DFT results

monoclinic Zr2VCN (C2) was studied in MACE-MPA-0 (machine-learned potential), where its lowest optical phonon at the zone centre (negative if imaginary) equals 109.8 cm⁻¹.